First-principles data

| Formula | Theory | Result |
|---|---|---|
| C2H4 on the Ca site of Ca-doped MgO(001) at an applied strain of +1% | PBE-D3 | distance d to the binding site 3.03 Å; ΔE_vac -0.23 eV |
| N2/NaF(001) (ε = −2%) | PBE-D3 | distance d to the binding site 2.70 Å; ΔE_vac -0.031 eV |
| CH4 bound to the Ca atom in the MgO(001) surface | PBE-D3 | distance d to the binding site 3.02 Å |
| CH4 on the Na site of Na-doped LiF(001) at an applied strain of +2% | PBE-D3 | distance d to the binding site 3.00 Å; ΔE_vac -0.19 eV |
| N2/MgO(001) (ε = −1%) | PBE-D3 | distance d to the binding site 2.53 Å; ΔE_vac -0.087 eV |